DFT results

1. surface-hydroxylated (0001) α-Al2O3 (areal density of bridging OH = 15.3 nm⁻²), O atom (in a molecule with no bond to the surface; bonded to C and Si; one of 4 alike) of intact adsorbed Si(OEt)4, coverage 0.73 per nm²: PBEsol ΔSCF on r²SCAN+rVV10 geometries (remark: its lab check passed, but had no case like this) O 1s BE (vs. E_vac of the adsorbate-free surface, one-point calibration to experiment) 537.09 eV, O 1s BE shift from the substrate signal 2.75 eV
2. clean p(2×2)-reconstructed Si0.5Ge0.5(100) surface with asymmetric dimers, O atom (bonded to H and O, and to Si of the surface) of intact adsorbed H2O2, coverage 0.82 per nm²: PBEsol ΔSCF on r²SCAN+rVV10 geometries (remark: one random arrangement of the alloy; at best metastable, as a reacted form is lower; less sure, as electrons probably drifted into a level that the hole pulls down) O 1s BE (vs. E_vac of the adsorbate-free surface, one-point calibration to experiment) 539.08 eV
3. clean GaN(10-10), O atom (in C6O5W; bonded to C; 5.1 Å above the adsorbate-free surface's top heavy atom; one of 2 alike) of reacted W(CO)6 (split into C6O5W (on Ga and N) and O (on Ga)), coverage 1.01 per nm²: r²SCAN ΔSCF on r²SCAN+rVV10 geometries (remark: its lab check passed, but had no case like this; other products may be lower) O 1s BE (vs. E_vac of the adsorbate-free surface, one-point calibration to experiment) 537.94 eV
4. fluorinated monoclinic HfO2(001) surface with 7.6 bridging F atoms per nm², surface O atom (bonded to 2 Hf, and to Hf of the adsorbate; 0.1 Å below the adsorbate-free surface's top heavy atom) beside intact adsorbed HfCp(NMe2)3, coverage 0.95 per nm²: r²SCAN ΔSCF on r²SCAN+rVV10 geometries (remark: its lab check passed, but had no case like this; one of several forms of this termination; the surface is metastable, as it has a lower form) O 1s BE (vs. E_vac of the adsorbate-free surface, one-point calibration to experiment) 536.03 eV, O 1s BE shift from the substrate signal -0.41 eV, initial-state contribution to the O 1s core-level shift relative to the substrate peak -0.41 eV, O 1s XPS shift due to final-state effects, measured from the substrate's own peak 0.00 eV
5. monoclinic ZrO2(-111) hydroxylated to 4.5 bridged OH groups/nm², surface O atom (bonded to H and Zr, and to Si of the adsorbate; 0.4 Å above the adsorbate-free surface's top heavy atom) beside intact adsorbed SiHCl3, coverage 0.75 per nm²: r²SCAN ΔSCF on r²SCAN+rVV10 geometries (remark: its lab check passed, but had no case like this; at best metastable, as a reacted form is lower; a bond of the surface opens) O 1s BE (vs. E_vac of the adsorbate-free surface, one-point calibration to experiment) 537.08 eV, O 1s BE shift from the substrate signal 2.42 eV, initial-state contribution to the O 1s core-level shift relative to the substrate peak 1.05 eV, O 1s XPS shift due to final-state effects, measured from the substrate's own peak 1.37 eV
6. amorphous Si2N2O with 1.7 NH2, 3.4 OH and 3.4 NH per nm², O atom (bonded to N of the surface; accepting an H bond from O) of reacted O3 (split into O2 (on Si) and H2NO (with NH2 from the slab, with no bond to the surface)), coverage 0.85 per nm²: PBEsol ΔSCF on r²SCAN+rVV10 geometries (remark: its lab check passed, but had no case like this; one small patch, and a learned potential made the glass; the surface is metastable, as it has a lower form; other products may be lower; less sure, as electrons probably drifted into a level that the hole pulls down) O 1s BE (vs. E_vac of the adsorbate-free surface, one-point calibration to experiment) 538.39 eV, O 1s BE shift from the substrate signal 2.05 eV
7. TiN(001)–amorphous SiO2–TiN(001) junction with O added at an areal density of 1.7 nm⁻², added O atom (bonded to 6 Ti at 2.15 to 2.27 Å; 4.2 Å into the electrode from the electrode's outer plane) at O on N's site (4.2 Å into the electrode from the electrode's outer plane) in a stack: LAK ΔSCF on r²SCAN geometries (remark: atoms' shifts narrowly missed their lab check; one small model of the interface) Fermi-level-referenced O 1s binding energy (calibrated with one measured line) 531.54 eV
8. hydroxylated anatase TiO2(001), with 4.7 terminal OH per nm², O atom (in ClHOTi; bonded to H and Ti; accepting an H bond from O, donating an H bond to O) of the adsorbed product of the step (O)2TiCl2* + H2O → (O)2TiCl(OH)* + HCl (earlier: TiCl4 binds at O-H and loses Cl as HCl, then the grafted group loses Cl as HCl to another O-H), coverage 0.78 per nm²: PBEsol ΔSCF on r²SCAN+rVV10 geometries (remark: its lab check passed, but had no case like this; the real surface's full reconstruction is left out; the product may have lower forms) O 1s BE (vs. E_vac of the adsorbate-free surface, one-point calibration to experiment) 536.84 eV, O 1s BE shift from the substrate signal 1.16 eV
9. hydroxylated wurtzite ZnO(10-10) slab with surface densities of 3.0 terminal OH, 3.0 bridging OH and 3.0 H2O per nm², surface O atom (bonded to H and Zn, and to Zr of the adsorbate; donating an H bond to O; level with the adsorbate-free surface's top heavy atom; one of 2 alike) beside the adsorbed product of the step O-H* + ZrCl4 → O-ZrCl3* + HCl, coverage 0.75 per nm²: HSE06 ΔSCF on r²SCAN+rVV10 geometries (remark: its lab check passed, but had no case like this; the product may have lower forms) O 1s BE (vs. E_vac of the adsorbate-free surface, one-point calibration to experiment) 535.97 eV, O 1s BE shift from the substrate signal 1.02 eV
10. hydroxylated β-Ga2O3(010) (5.8 terminal OH/nm², 5.8 bridging OH/nm²), surface O atom (bonded to 2 H and Ga; donating an H bond to Br; 0.2 Å below the adsorbate-free surface's top heavy atom) beside reacted HBr (split into Br (on Ga) and H (on O)), coverage 0.73 per nm²: r²SCAN ΔSCF on r²SCAN+rVV10 geometries (remark: its lab check passed, but had no case like this; other products may be lower) O 1s BE (vs. E_vac of the adsorbate-free surface, one-point calibration to experiment) 539.36 eV, O 1s BE shift from the substrate signal 3.62 eV, initial-state contribution to the O 1s core-level shift relative to the substrate peak 2.13 eV, O 1s XPS shift due to final-state effects, measured from the substrate's own peak 1.49 eV
11. α-quartz SiO2(0001) with 9.7 geminal silanols per nm², surface O atom (bonded to H and Si, and to B of the adsorbate; donating an H bond to O; 0.2 Å below the adsorbate-free surface's top heavy atom) beside intact adsorbed BH3, coverage 0.70 per nm²: HSE06 ΔSCF on r²SCAN+rVV10 geometries (remark: its lab check passed, but had no case like this) O 1s BE (vs. E_vac of the adsorbate-free surface, one-point calibration to experiment) 539.17 eV, O 1s BE shift from the substrate signal 1.19 eV
12. AlN(0001), with OH on three in four of the top Al atoms and H2O on the rest, surface O atom (bonded to 2 H and Al; donating an H bond to Cl, donating an H bond to O; level with the adsorbate-free surface's top heavy atom) beside intact adsorbed ZrCl4, coverage 1.00 per nm²: PBEsol ΔSCF on r²SCAN+rVV10 geometries (remark: its lab check passed, but had no case like this; the slab has an unscreened polarization field; the surface is metastable, as it has a lower form; partly dissociated, with a bond stretched by over 18%; the slab's own field lowers the top's lines by roughly 0.55 eV against the substrate's; a bond of the surface opens) O 1s BE (vs. E_vac of the adsorbate-free surface, one-point calibration to experiment) 537.93 eV